Crystal; Space group; Theory; Second-order elastic constant C13 [GPa]; Second-order elastic constant C33 [GPa]; Second-order elastic constant C44 [GPa]; ħω_p (directional average) [eV]; Drude plasma frequency for light polarized in the basal plane [eV]; Drude plasma energy ħω_p along the c axis [eV]
Zr2MoPd; P4/mmm; BEEF-vdW; 97.10; 203.0; 42.69; 4.083; 4.084; 4.080
NbAuAl; I4mm; GGA-PBEsol; 148.3; 197.4; 111.6; 4.069; 4.525; 2.955